First-principles data

Task: estimate the r²SCAN result for hexagonal PtIn (P6_3/mmc).
Answer: theoretical density 12.66 g/cc, formation energy with respect to competing phases -34 meV atom⁻¹, E_coh per atom 4.67 eV per atom and total DOS at the Fermi energy 0.30 per eV per atom

Task: estimate the r²SCAN result for LaGdO3 (Pnma).
Answer: modulus of rigidity (G) 58 GPa and Young's modulus (Y) 153 GPa

Task: estimate the the study of adsorption in HSE06+D4 (starting from r²SCAN+rVV10's structures) result for the (010) surface of Cs3VSe4 (Pnma) (slab: large).
Answer: energy change on hydrogen adsorption using the HSE06 hybrid functional with Grimme's D4 dispersion 0.13 eV

Q: What does r²SCAN give for a (011)-oriented orthorhombic LuFeB2 surface (Pnma)?
A: The work function is 2.62 eV.

Task: estimate the r²SCAN+rVV10 result for tetragonal LaSbSe (P4/nmm).
Answer: theoretical density 6.75 g/cc, formation energy with respect to competing phases -120 meV atom⁻¹, E_coh per atom 5.02 eV per atom and total DOS at the Fermi energy 0.08 per eV per atom

Q: What does r²SCAN+U give for orthorhombic CuCrO4 (Cmcm)?
A: The formation energy from the elements is -1.36 eV per atom.

Q: What does r²SCAN give for tetragonal Ba10Th5Ta8W2N30 (I4/m)?
A: The formation energy from the elements is -1.50 eV per atom.

Q: What does HSE give for rhombohedral CsBSe2 (R-3c)?
A: The computed lowest direct bandgap is 3.39 eV, the computed Eg^SOC is 3.39 eV, the theoretical density is 3.46 g/cc and the formation energy with respect to competing phases is 7 meV atom⁻¹.